Simulation summary

PtPd₂In (P4/mmm, tetragonal); PBEsol; c13 170.9 GPa; c33 233.6 GPa; c44 88.99 GPa; Poisson's ratio (Hill) 0.362; longitudinal acoustic velocity (polycrystalline average) 4.415 km/s; transverse elastic wave velocity in the polycrystal 2.055 km/s
Cu₃AsSe₂S₂ (Cmm2, orthorhombic); r²SCAN+D4; mean atomic volume 19.5 Å^3/atom
ordered CdS₀.₂₅Se₀.₅Te₀.₂₅ (P-4m2, tetragonal); PBE0; computed direct gap Eg,dir 2.053 eV
Zn₆HgS₆Se (R3m, rhombohedral); r²SCAN; minimum optical phonon frequency ω_min at the Γ point (imaginary modes negative) 22.88 cm-1